First-principles data

Calculations on Sn2In4Ag2Au3Cu in Amm2, orthorhombic with HSE06 (remark: doubtful: the k-mesh, or the interpolation on it, may be too coarse) yield a density of states within about 0.4 eV of the Fermi energy of 0.361 states/eV per atom.

With PBEsol+DMFT, we obtain for CoNaCs2C6N6 in Fm-3m, cubic (+2.4% equibiaxial strain in (001)) a calculated bandgap of 4.35 eV.

Calculations on Ge2TeSe in P4/mmm with rev-vdW-DF2 yield a minimum optical phonon frequency ω_min at the Γ point (imaginary modes negative) of -112.3 cm⁻¹.

With PBEsol, we obtain for TaVPt2 in P4/mmm a crystal density of 17.43 g cm⁻³, an average nearest-neighbor distance ⟨d_NN⟩ of 2.715 angstrom, a length of lattice vector a of 2.732 angstrom, a cell length c of 23.83 angstrom and a ⟨d_NN⟩ (Ta site, 12-fold coordination) of 2.801 angstrom.

With PET-OMat-S (machine-learned potential), we obtain for Zn2Ru2LaC in P4/mmm, tetragonal a compression modulus of 143 GPa.

With r2SCAN, we obtain for CsMg4Bi3 in P4/mmm a volume per atom of 33.8 Å3/atom.

With r2SCAN, we obtain for SnSr2Te3 in P-3m1, trigonal a harmonic mean of the directional hole effective masses of 0.524 m0, a VRH shear modulus G of 22.84 GPa, a Young's modulus (Voigt–Reuss–Hill average) of 56.91 GPa, an elastic stiffness constant C11 of 65.12 GPa and an elastic stiffness constant C12 of 17.91 GPa.

With PET-MAD-S 1.6 (machine-learned potential), we obtain for Ga2AlIn5PAs7 in Pm, monoclinic (-3% equibiaxial strain in (100)) a volume per atom of 24.9 Å3/atom.

Calculations on Hg2Mg2CsAs3 in Pmmm, orthorhombic with SCAN0 yield a calculated smallest direct gap of 1.217 eV.

Calculations on Sn5Ba in P6/mmm, hexagonal with PBEsol (remark: doubtful) yield a density of states within about 0.2 eV of the Fermi energy of 0.403 states/eV per atom.

With vdW-DF2, we obtain for B5Al3PSb7 in Pmm2 (-2.4% uniaxial strain along [100], other dimensions held) a calculated bandgap of 0.00 eV.

With HSE06, we obtain for CuCN in P6mm, hexagonal (-1.2% equibiaxial strain in (11-20)) a calculated smallest direct gap of 3.519 eV and a harmonic mean of the directional hole effective masses of 2.027 m0.

Calculations on Zr3Pt4P4 in I-42m with PET-OMat-S (machine-learned potential) yield a minimum optical phonon frequency ω_min at the Γ point (imaginary modes negative) of -49.84 cm⁻¹.

Calculations on BaSrZrTiO6 in P4mm with SevenNet-0 (machine-learned potential) yield a volume per atom of 14.0 Å3/atom.

With r2SCAN, we obtain for BaCuBiS3 in P21/m (-0.75% uniaxial strain along [010]) a volume per atom of 25.2 Å3/atom.

With PBEsol, we obtain for Sc4Sr3O9 in R3, rhombohedral (in the Sr3Lu4O9 lattice) an electron band mass of 0.64 m0.

With optB88-vdW, we obtain for PtBaGe2 in R-3m, rhombohedral (remark: doubtful: it includes the strain energy of another functional's geometry) a ΔE_f of -0.73 eV/atom.

With r2SCAN, we obtain for SrCr2O5 in P21/m a volume per atom of 12.8 Å3/atom.

With optPBE-vdW, we obtain for AlPtV in P63/mmc, hexagonal (magnetic moments reversed on every other (0001) plane) (remark: doubtful) a maximum spin magnetic moment on a single atom of 1.527 μB.

With HSE06+D3, we obtain for C2H5F6N2Bi in P21/c, monoclinic a calculated smallest direct gap of 4.665 eV.

Calculations on Zn4Co3Fe in P4/mmm, tetragonal (+1.5% equibiaxial strain in (001)) with r2SCAN yield a density of states within about 0.2 eV of the Fermi energy of 0.417 states/eV per atom, a spin polarization near the Fermi level of -14.07 %, a maximum spin magnetic moment on a single atom of 2.740 μB, an E(ε) − E(0) of 2.696 meV atom⁻¹ and a mean in-plane stress σ_∥ (positive = tensile) of 2.151 GPa.

With EAM (force field), we obtain for Ni4Pt4Fe5 in I4/m, tetragonal (under an applied pressure of 2 GPa) a volume per atom of 11.7 Å3/atom.

With r2SCAN, we obtain for ScC2 in C2/m, monoclinic a calculated bandgap of 0.00 eV.

Calculations on Cu3SbTe4 in P-43m, cubic with r2SCAN yield a crystal density of 6.115 g cm⁻³, an average nearest-neighbor distance ⟨d_NN⟩ of 2.599 angstrom, a length of lattice vector a of 6.068 angstrom and a ⟨d_NN⟩ (Sb site, 4-fold coordination) of 2.844 angstrom.

Calculations on Al3CuRu2 in P4/mmm, tetragonal with vdW-DF3-opt1 yield a volume per atom of 13.2 Å3/atom.

Calculations on HfCuO3 in R-3, rhombohedral with MACE-MPA-0 (machine-learned potential) yield a ΔE_f of -2.30 eV/atom.

Calculations on Co2RhMgC in P4/mmm, tetragonal (+2.25% equibiaxial strain in (001)) with PBEsol yield a length of lattice vector a of 3.834 angstrom, a cell length c of 3.961 angstrom, a crystal density of 7.333 g cm⁻³, an average nearest-neighbor distance ⟨d_NN⟩ of 2.088 angstrom, a min. C–1NN distance of 1.917 angstrom and a maximum first-shell C–neighbour separation r_max of 1.981 angstrom.

Calculations on Pd3V in P63/mmc, hexagonal with MACE-MPA-0 (machine-learned potential) yield a ΔE_f of -0.23 eV/atom.

Calculations on Au4NiPt5 in P4/mmm, tetragonal with PBEsol (remark: doubtful) yield an optical constant n at 589 nm of 2.002, an extinction coefficient k at 589 nm of 4.228 and an optical constant n at 193 nm of 1.740.

Calculations on NiTiSc in P-62m, hexagonal with r2SCAN+rVV10 yield a volume per atom of 16.6 Å3/atom.

With r2SCAN, we obtain for WCrN2 in Cm, monoclinic (biaxially strained by -2.25% in the (001) plane, cell otherwise fixed) a density of states within about 0.4 eV of the Fermi energy of 0.350 states/eV per atom and a maximum spin magnetic moment on a single atom of 2.723 μB.

With vdW-DF3-opt2, we obtain for ordered Na0.75Li0.25O in Amm2, orthorhombic a calculated smallest direct gap of 2.434 eV.